compound  space group  case  theory  result
PdAuAgIn  I-4m2  -3.6% equibiaxial strain in (100)  SevenNet-0 (machine-learned potential)  E_strained − E_unstrained 13.14 meV/atom; half-trace of the in-plane stress tensor (compression negative) -3.549 GPa
Cd2HgZnTe4  P3m1  shear strain of +4.5% between the [0001] and [11-20] directions  DFT-LDA  E_strained − E_unstrained 2.752 meV/atom; shear stress τ 0.609 GPa